gaseous AsCl2(SMe)⁻, doublet, anion of: dichloro(methanethiolato)arsine | ωB97X-D3(BJ) | min. As-Cl distance (centre to ligand) 2.434 Å | longest As–Cl distance from the central atom to a ligand 2.498 Å | As–S interatomic distance 2.232 Å | Cl–As–Cl valence angle 180 degrees | smallest angle between As–Cl and As–S bonds at the same As atom 83 degrees | maximum bond angle θ(Cl-As-S) 96 degrees
gaseous AsCl2(NHMe)⁻, doublet, anion of: dichloro(methylamino)arsine | ωB97X-D3(BJ) | min. As-Cl distance (centre to ligand) 2.421 Å | longest As–Cl distance from the central atom to a ligand 2.571 Å | As–N interatomic distance 1.840 Å | Cl–As–Cl valence angle 176 degrees | smallest angle between As–Cl and As–N bonds at the same As atom 85 degrees | maximum bond angle θ(Cl-As-N) 91 degrees
gaseous AsCl2(NEt2) | PBE0-D3(BJ) | shortest center-to-ligand As-Cl distance 2.187 Å | r$_{max}$(As–Cl), central atom to ligand 2.226 Å | As-N internuclear separation (center-ligand) 1.796 Å | q$_{IAO}$ of the central As 0.85 e | Bader charge of the central As atom 1.43 e